Simulation summary

Compound & System & Functional & Remark & Attacked-Sn Bader charge [e] & Bader effective charge of the departing O atom [e] & Bader charge q of the O from the incoming molecule [e] & Bader charge on the transferred H atom [e] \\
\hline
amorphous ZnSnO3 & reaction Sn-O + H2O → Sn-OH + H-O of one molecule with one Sn-O bond, at one 2.29 Å bond picked for a low product, with the attacked Sn bonded to 6 O, and the leaving O to 2 Zn and 2 Sn at angles of 97°, 102° and 133° to the bond, at the transition state & r2SCAN+rVV10 & a learned potential made the glass; other bonds change too; the attacked bond doesn't fully break & 2.56 & -1.30 & -1.31 & 0.59 \\